First-principles data

formula  symmetry  method  magnetic moment [μ_B/atom]
hexagonal intermetallic BaTl3  P63/mmc, No. 194  r2SCAN+rVV10  0.0
Li2CaSi  Fm-3m  DFT-r2SCAN  0.0